First-principles data

Task: estimate the r2SCAN result for Y3Ru2Zn4 (C2/m).
Answer: atomic volume 19.3 A^3/atom

Q: What does r2SCAN give for Ag6Au2Se3S (C2)?
A: The atomic volume is 20.6 A^3/atom.

Task: estimate the r2SCAN result for LaPdCu (C2/m).
Answer: atomic volume 21.0 A^3/atom

Q: What does r2SCAN give for Ti4W2C3S3 (C2/c)?
A: The atomic volume is 12.6 A^3/atom.